Simulation summary

Calculations on TiAu2 (I4/mmm, tetragonal) (+2.4% biaxial strain in the (100) plane) with DFT (r2SCAN) (remark: without LO-TO splitting) yield a highest optical phonon frequency at Γ of 206 cm-1.
Calculations on Sr4Te3 (R-3m, rhombohedral) (at 2 GPa) with PET-OMat-S+D3(BJ) (machine-learned potential) (remark: without LO-TO splitting) yield a highest optical phonon frequency at Γ of 159 cm-1.
Calculations on TaMo4 (R-3m, rhombohedral) with r2SCAN+rVV10 yield a density of states within about 0.2 eV of the Fermi energy of 0.451 states/eV per atom.
With SevenNet-l3i5 (machine-learned potential), we obtain for LiAg4H5 (I4/m, tetragonal) an elastic stiffness c44 of 24.11 GPa, a polycrystalline Poisson's ratio ν (Hill average) of 0.408, a polycrystalline longitudinal sound velocity of 3.660 km s⁻¹, a transverse wave speed c_T in a polycrystalline solid of 1.444 km s⁻¹ and a Debye temperature Θ_D from the average sound velocity of 220.6 K.
Calculations on HfV2N (P4/nmm, tetragonal) with PET-OMat-S (machine-learned potential) yield a volume per atom of 12.9 Å³/atom.
With DFT (r2SCAN), we obtain for Mg2AgInSe4 (I-42m) (-0.75% biaxial strain in the (100) plane) a frequency of the lowest Γ-point optical mode (negative values denote imaginary frequencies) of 45.61 cm-1, an ε_∞ (isotropic average) of 5.598 and an orientationally averaged refractive index in the long-wavelength limit of 2.366.
Calculations on CoSbS (Pca21) with PET-OMat-S+D3(BJ) (machine-learned potential) yield a ΔH_f of -0.50 eV atom⁻¹.
With DFT (r2SCAN), we obtain for Ti3Zn2Cd (Cmmm, orthorhombic) a ρ of 6.502 g/cc, a mean nearest-neighbour distance of 2.809 Å, a unit cell dimension a of 4.034 Å, a length of lattice vector b of 12.06 Å, a unit-cell edge length c of 4.061 Å and an average distance from the Cd site to its 12 nearest neighbors of 2.878 Å.
With r2SCAN+D4, we obtain for MgZn3S3Te (P3m1, trigonal) a theoretical minimum direct band gap of 0.593 eV.
Calculations on Li2InAlSe4 (I-4) with hybrid DFT (HSE06) yield a theoretical E_g of 3.20 eV.
Calculations on In4Al3P4As3 (R3m, rhombohedral) with PET-MAD-S 1.6 (machine-learned potential) yield a ΔH_f of -0.48 eV atom⁻¹.
Calculations on SrCa2LaNi (P4/mmm, tetragonal) with DFT (r2SCAN) yield a density of states within about 0.2 eV of the Fermi energy of 0.736 states/eV per atom, an orientationally averaged unscreened plasma frequency of 2.599 eV, a ħω_p,ab of 2.336 eV, an intraband plasma energy for polarisation parallel to the c axis of 3.058 eV, a directionally averaged resistivity–mean free path product of 29.69 10⁻¹⁶ Ω m² and a resistivity–mean free path product in the basal plane of 36.96 10⁻¹⁶ Ω m².
Calculations on LaPt2Ag3 (P6/mmm, hexagonal) with DFT (r2SCAN) yield a bulk resistivity at room temperature of 11.3 micro-ohm cm.
With DFT (LDA), we obtain for AgZnAlSe3 (Cm) a volume per atom of 23.0 Å³/atom.
With DFT (r2SCAN), we obtain for Ba2Sc2O5 (P4/mmm, tetragonal) a theoretical E_g of 1.92 eV.
With DFT (r2SCAN), we obtain for Cd2Y (Fd-3m) (on the lattice of Mg2Y) a bulk resistivity at room temperature of 49.3 micro-ohm cm.